Computed values

SnS2 (P42/nmc); rVV10; bulk modulus B_0 31 GPa; vs experiment: SnS2 (berndtite, P-3m1): bulk modulus = 29 GPa (single crystal, isothermal, linear P-V fit to 5 GPa, static compression)
ZnMoZrHf (F-43m), neutral molybdenum vacancy, supercell size: 32 atoms; HSEsol; average DOS within approximately ±0.4 eV of the Fermi level 0.649 states/eV per atom
Ta2AlC (R3m), (11-20) surface, 9.2 Å film; MS-B86bl; computed bandgap 0.00 eV; vs experiment: bulk Ta2AlC (211 MAX phase, P63/mmc): band gap = 0 eV (a metal, no gap)
Cu3Pt (Pm-3m), copper-site bismuth, substituted fraction x = 1/24; r2SCAN+SOC; average DOS within approximately ±0.4 eV of the Fermi level 0.322 states/eV per atom
Al3CuLa2 (P6_3/mmc); r2SCAN+SOC; average DOS within approximately ±0.4 eV of the Fermi level 0.510 states/eV per atom
YbHg (Pm-3m), (110) surface, 13.0 Å film; HSE (remark: doubtful); average DOS within approximately ±0.2 eV of the Fermi level 0.482 states/eV per atom
Pd3Sc2Mg (P4/mmm), neutral scandium vacancy, vs. pure elements, 24 atoms/cell; r2SCAN+rVV10 (remark: doubtful: it includes the strain energy of another functional's geometry); formation energy E_f 2.94 eV
Lu2VBiO8 (I-4); r²SCAN (remark: doubtful); electron effective mass m* 5.88 m_e
CuSr2 (Pnma), (010) surface plane, 8.6 Å slab; r²SCAN; electron work function 2.69 eV
AmOCl (P4/nmm), (100) surface plane, 9.9 Å slab; HSEsol (remark: doubtful); electron affinity (EA) 3.20 eV
CsUTiTe5 (Pmma), neutral Cs vacancy, 32-atom cell, from the pure elements; r²SCAN (remark: doubtful: it includes the strain energy of another functional's geometry); formation energy E_f 3.09 eV
W5Ta4 (P-3m1), (10-10) surface plane, 3.9 Å slab; r²SCAN; electron work function 4.24 eV
ordered SnS1.5Te0.5, sheet; HSE; electron affinity (EA) 5.18 eV
Nb4NiInC2 (P-6m2), (11-20) surface, 6.2 Å film; HISS (remark: doubtful: it includes the strain energy of another functional's geometry); surface energy γ 2.50 J m-2
CoMn3V2Si2 (R3m), cobalt-site nickel, substituted fraction x = 1/4; GGA-PBEsol; ΔE_sub 0.51 eV
O1-NiO2, nickel-site phosphorus, substituted fraction x = 1/9; r2SCAN+D3(BJ) (remark: doubtful); ΔE_sub -3.90 eV
Zn2HgS2Te (P3m1), tellurium-site phosphorus (next to 4 Zn), substituted fraction x = 1/8; r²SCAN; ΔE_sub 0.54 eV
ordered Hf0.5Ti0.5C (R3m); MACE-MPA-0 (machine-learned potential); Hill shear modulus 189.1 GPa; Young's modulus E in the Hill approximation 453.2 GPa; elastic stiffness coefficient c11 494.0 GPa; elastic stiffness coefficient c12 118.7 GPa; elastic stiffness coefficient c13 134.0 GPa; elastic stiffness coefficient c33 493.4 GPa
CsHPtF6 (C2), neutral fluorine interstitial, supercell size: 36 atoms; r²SCAN; displacement d_max of the most displaced host atom 1.743 Å
Cd3LaMg2 (Amm2); GGA-PBEsol; formation energy per atom -0.17 eV/atom
Al3Mo2V2 (R-3m); DFT-LDA; average DOS within approximately ±0.4 eV of the Fermi level 0.643 states/eV per atom
CsCl-type RuTi, titanium-site copper, Cu doping level: 6.25%; r²SCAN; unit-cell edge length a 3.058 Å; ⟨d_NN⟩ (dopant site, 8-fold coordination) 2.693 Å; atomic volume change ΔΩ/Ω_0 -0.760 %
Sn2CdPbS4 (Pm); rVV10; bulk modulus B_0 36 GPa
Al2InAs2Sb (P3m1), neutral antimony vacancy (next to 4 In), supercell size: 48 atoms; DFT-LDA (remark: doubtful); total spin magnetic moment of the cell 0.334 Bohr magnetons; largest on-site spin moment 0.029 Bohr magnetons
Ag3Zn2Al6 (R-3m), Mg substituting for Zn, 1 in 8; r²SCAN; unit-cell edge length a 2.892 Å; lattice parameter c 73.69 Å; ⟨d_NN⟩ (dopant site, 12-fold coordination) 2.867 Å; atomic volume change ΔΩ/Ω_0 0.816 %
ZrTi3V2C6 (C2/m), Fe substituting for V, 1 in 6; GGA-PBEsol; average DOS within approximately ±0.4 eV of the Fermi level 0.356 states/eV per atom; degree of spin polarisation around E_F -7.46 %; largest on-site spin moment 0.553 Bohr magnetons
SrNi2Mg3 (P6/mmm); HSE; elastic stiffness coefficient c33 93.73 GPa; elastic stiffness coefficient c44 33.75 GPa; polycrystalline Poisson's ratio ν (Hill average) 0.266; longitudinal wave velocity of the polycrystalline aggregate 4.841 km/s; transverse elastic wave velocity in the polycrystal 2.733 km/s; Debye temperature Θ_D from the average sound velocity 329.3 K
In2Co2Y3La (Cm); PET-OMat-S (machine-learned potential); cell volume per atom 24.8 Å³ per atom
LiH3N3C3O3Cl (R3m); SCAN0; computed widest band gap in the vicinity of the Fermi level 7.518 eV; computed HOMO-LUMO gap 7.518 eV
PdZrSc2 (P4/mmm); GGA-PBEsol; average DOS within approximately ±0.2 eV of the Fermi level 1.109 states/eV per atom; average Fermi velocity 3.023 10⁵ m/s; Hill shear modulus 42.79 GPa; Young's modulus E in the Hill approximation 111.2 GPa; elastic stiffness coefficient c11 158.0 GPa; elastic stiffness coefficient c12 62.67 GPa
VMnP2O8F2 (P-1), neutral fluorine vacancy, vs. pure elements, 28 atoms/cell; N12 (remark: doubtful: it includes the strain energy of another functional's geometry); formation energy E_f 3.02 eV
Sr2ZnAsBi (P-1), strontium-site calcium (3-fold site), substituted fraction x = 1/12; r²SCAN; unit-cell edge length a 4.528 Å; b lattice parameter 7.713 Å; lattice parameter c 9.525 Å; ⟨d_NN⟩ (dopant site, 3-fold coordination) 2.938 Å; atomic volume change ΔΩ/Ω_0 -0.891 %